DFT results

Formula; System; Method; Remark; Result
pristine W(110); inhibitor layer of (dimethylamino)dimethyl(octyl)silane (bound by SiMe2(nOct)(NMe2) → SiC11H26N* + CH3*), 1.48 nm² cell, 0.7 molecules per nm²; r²SCAN+rVV10; this form may be reached only by further steps; vacuum level relative to the Fermi level, E_vac − E_F 3.57 eV
amorphous InGaZnO₄; O atom (of those within 4 Å) whose 1s level changes most at an O vacancy (charge 0); r²SCAN with a full core hole; "such values missed their lab check; a learned potential made the glass; some sites may ionize in a larger cell; some sites include a lasting rearrangement of the glass"; "displacement of the oxygen K-edge absorption threshold energy from the same atom's defect-free value, maximum over 64 sites 0.42 eV; O K-edge NEXAFS onset shift scatter (1σ, N = 64 sites) 0.35 eV; O K-edge XANES onset energy shift with respect to the same atom in the defect-free host, averaged over the 3 sites where the absorber is bonded to 2 Ga and 1 Zn -0.29 eV; O K-edge XANES onset energy shift with respect to the same atom in the defect-free host, averaged over the 6 sites where the absorber is bonded to 1 Ga and 2 Zn -0.16 eV; O K-edge XANES onset energy shift with respect to the same atom in the defect-free host, averaged over the 6 sites where the absorber is bonded to 2 In and 1 Ga -0.25 eV; shift of the onset of the O K-edge absorption (relative to the same atom without the defect, mean over the 8 sites where it's bonded to 2 In, 1 Ga and 1 Zn) -0.27 eV"